Computed values

half-Heusler TiCoSb (F-43m) / DFT (r2SCAN) / lowest optical phonon at the zone centre (negative if imaginary) 237.0 cm⁻¹
Al2Cu (P4/mmm) / DFT-PBE / lowest optical phonon at the zone centre (negative if imaginary) 132.4 cm⁻¹
lanthanum dialuminide (Fd-3m), at the lattice parameters of ScAl2 / PW91 / lowest optical phonon at the zone centre (negative if imaginary) 134.9 cm⁻¹
ordered Si0.5Sn0.5 (P6_3mc) / DFT-PBE / lowest optical phonon at the zone centre (negative if imaginary) 47.65 cm⁻¹